Computed values

Pu2Ni2Sn [No. 127], (100) face, 10.6 Å slab / LDA (remark: not the ground state) / net magnetic moment 2.08 μB per atom
CoNiCu [No. 99] / EAM (force field) (remark: without LO-TO splitting) / highest zone-center phonon frequency 309 cm⁻¹